Simulation summary

With PBEsol, we obtain for the Hf$_{\mathrm{Y}}$ defect in Al1 Au3 Ga4 Y2 in C222 (1/6 substitution) a substitution energy of 1.7 eV.
With r²SCAN+SOC, we obtain for the Cd$_{\mathrm{In}}$ defect in Au2 Bi1 In1 in Pmmn (1/8 substitution) (remark: doubtful: it includes the strain energy of another functional's geometry) a substitution energy of 0.2 eV.
Calculations on the Sr$_{\mathrm{Ba}}$ defect in barium azide (BaN$_{6}$) in P2$_{1}$/m (1/4 substitution) with r²SCAN+D4 (remark: doubtful: it includes the strain energy of another functional's geometry) yield a substitution energy of 0.2 eV.
With r2SCAN, we obtain for Au substituting for Pd (13-fold site) in Pd8SnAs2 in P-1 (1 in 24) a substitution energy of 0.5 eV.
With PET-OMat-S (machine-learned potential), we obtain for the Ag$_{\mathrm{Ti}}$ defect in Ruddlesden–Popper Sr$_{3}$Ti$_{2}$O$_{7}$ (1/8 substitution) a substitution energy of 10.8 eV.
With r²SCAN+SOC, we obtain for the Mo$_{\mathrm{Hf}}$ defect in C3 Hf1 Ti5 in C2/m (1/4 substitution) (remark: doubtful: it includes the strain energy of another functional's geometry) a substitution energy of 0.2 eV.
Calculations on the P$_{\mathrm{N}}$ defect (site 3 of 4) in N3 Nb1 Sr2 in C2/c (1/12 substitution) with HSE06 (remark: doubtful) yield a substitution energy of 0.3 eV.
Calculations on the Si$_{\mathrm{Al}}$ defect in Al1 Pd9 Ti2 in P4/mmm (1/4 substitution) with r²SCAN+SOC (remark: doubtful: it includes the strain energy of another functional's geometry) yield a substitution energy of 0.9 eV.
Calculations on the Fe$_{\mathrm{Si}}$ defect in ordered MgGe$_{0.5}$Si$_{0.5}$N$_{2}$ in Pmn2$_{1}$ (1/4 substitution) with LDA (remark: doubtful: it includes the strain energy of another functional's geometry) yield a substitution energy of 4.9 eV.
With vdW-DF-C09, we obtain for the Li$_{\mathrm{Au}}$ defect in Au1 Co2 Si4 in R$\bar{3}$m (1/4 substitution) (remark: doubtful: it includes the strain energy of another functional's geometry) a substitution energy of 0.3 eV.
With HSE06, we obtain for the Pd$_{\mathrm{Ge}}$ defect in germanium diselenide (GeSe$_{2}$) in I$\bar{4}$2d (1/16 substitution) (remark: doubtful: it includes the strain energy of another functional's geometry) a substitution energy of 2.2 eV.
With HSE06, we obtain for P substituting for N (site 4 of 5) in Ti6Cr2C3N5 in P1 (1 in 10) (remark: doubtful: it includes the strain energy of another functional's geometry) a substitution energy of 3.8 eV.
Calculations on the Hf$_{\mathrm{Ti}}$ defect in Co1 Mn1 Pt1 Ti1 in F$\bar{4}$3m (1/8 substitution) with r2SCAN (remark: doubtful: it includes the strain energy of another functional's geometry) yield a substitution energy of -0.1 eV.
With PBEsol, we obtain for the Sb$_{\mathrm{Si}}$ defect (4-fold site) in Pd4 Si3 Sr2 Zn1 in P$\bar{4}$m2 (1/12 substitution) a substitution energy of -0.2 eV.
Calculations on Ag substituting for Mn in MnAl12 in Im-3 (1 in 4) with HSE06 (remark: doubtful) yield a substitution energy of 0.5 eV.
Calculations on the Mo$_{\mathrm{W}}$ defect (site 2 of 2) in Ir1 Rh2 W1 in Amm2 (1/8 substitution) with r²SCAN+SOC yield a substitution energy of 0.0 eV.
Calculations on the Ti$_{\mathrm{Nb}}$ defect (next to 3 C) in Al2 C1 N1 Nb4 in P$\bar{3}$m1 (1/16 substitution) with LDA (remark: doubtful: it includes the strain energy of another functional's geometry) yield a substitution energy of -0.6 eV.
With r2SCAN, we obtain for the Zn$_{\mathrm{Au}}$ defect in Au1 Ba1 in Pnma (1/16 substitution) a substitution energy of 1.2 eV.
Calculations on the Cd$_{\mathrm{Sn}}$ defect in A15 Ta$_{3}$Sn (1/8 substitution) with optB88-vdW (remark: doubtful: it includes the strain energy of another functional's geometry) yield a substitution energy of 1.0 eV.
Calculations on the Zr$_{\mathrm{Sc}}$ defect (next to 10 Al and 3 Cu) in Al4 Cu1 Pd1 Sc2 in Amm2 (1/8 substitution) with LDA (remark: doubtful: it includes the strain energy of another functional's geometry) yield a substitution energy of 0.1 eV.
With PBEsol, we obtain for Cu substituting for Ni (6-fold site) in Ni2AgAl3 in P3m1 (1 in 8) a substitution energy of 0.7 eV.
With PBEsol, we obtain for the Se$_{\mathrm{S}}$ defect (next to 1 Mg and 3 Zn) in ordered Mg$_{0.25}$Zn$_{0.75}$S$_{0.5}$Te$_{0.5}$ in Pm (1/8 substitution) a substitution energy of 0.2 eV.
With HSE06, we obtain for the Ru$_{\mathrm{Ge}}$ defect in chalcopyrite cadmium germanium arsenide (1/8 substitution) (remark: doubtful: it includes the strain energy of another functional's geometry) a substitution energy of 0.9 eV.
Calculations on the As$_{\mathrm{Sn}}$ defect (5-fold site) in Au1 La1 Ni1 Sn2 in Cmme (1/12 substitution) with PBEsol yield a substitution energy of -0.2 eV.